{"formula": "Ag2In3", "case": "(0001) film, about 12 Å thick, with Sn for the outermost In", "xc": "DFT (PBEsol)", "work function Φ [eV]": 4.21}
{"formula": "ω-Ti", "case": "(11-20) face, 6.8 Å film", "xc": "PW91", "work function Φ [eV]": 3.75, "measured": "Ti (hcp, P63/mmc): work function = 4.33 eV"}